| formula | symmetry | functional | remark | enthalpy of mixing ΔH_mix from the P4/nmm end members Nb₂Pt and Nb₂Ni [meV atom⁻¹] |
|---|---|---|---|---|
| Nb₄NiPt | P4mm | DFT (LDA) | doubtful: it includes the strain energy of another functional's geometry | -8.557 |